Simulation summary

MgSc3O (No. 221), shear strain of +1.5% between the [110] and [001] directions
functional: DFT (r2SCAN)
mean distance to the nearest neighbour: 2.422 Å
shortest distance from Sc to its first shell of neighbours: 2.240 Å
longest distance from Sc to its first shell of neighbours: 2.240 Å

Co3Al2Ge2 (No. 71), ε_biax = -0.5% in the (100) plane
functional: DFT (r2SCAN)
volume: 12.6 Å³/atom

Ba2AgCuP2 (No. 187)
functional: hybrid DFT (HSE06)
formation energy: -0.84 eV/atom

AuIn2 (No. 225)
functional: hybrid DFT (HSE06)
density of states within about 0.2 eV of the Fermi level: 0.306 states/eV per atom
mean Fermi velocity: 13.66 10⁵ m/s

rock-salt NbC (Fm-3m), +2.25% uniaxial strain along [111], other dimensions held
functional: PET-MAD-S 1.6 (machine-learned potential)
remark: without LO-TO splitting
highest zone-center phonon: 412 cm-1
experiment: unstrained NbC (Fm-3m): zone-centre TO phonon 17 THz (zone-centre optical mode, TO and LO not distinguished)

B3AlAsSb3 (No. 160)
functional: PET-OMAD-S (machine-learned potential)
elastic constant C44: 47.16 GPa
Poisson's ratio (Hill average): 0.269
Vickers hardness (empirical estimate): 7.037 GPa
longitudinal speed of sound in a polycrystal: 5.194 km/s
transverse speed of sound in a polycrystal: 2.922 km/s
elastic Debye temperature: 362.7 K

Rb4HCl2Br (No. 10)
functional: rev-vdW-DF2
lowest optical phonon at the zone centre (negative if imaginary): 36.72 cm⁻¹

CsZnAs (No. 187)
functional: hybrid DFT (HSE06)
volume: 31.1 Å³/atom